DFT results

Task: estimate the HSE06+D3(BJ) result for Ti2Pt3S3Se7 (P3m1) (at 2 GPa).
Answer: D(E) averaged from about 0.4 eV below to about 0.4 eV above E$_F$ 0.133 states/eV per atom

Task: estimate the HSE06 result for WNb$_3$Si$_2$C$_6$ (No. 156) (+3% shear strain between [11-20] and [0001]) (remark: doubtful: the average over energy may be far from the value at the Fermi level itself, and can even change the other way).
Answer: D(E) averaged from about 0.4 eV below to about 0.4 eV above E$_F$ 0.303 states/eV per atom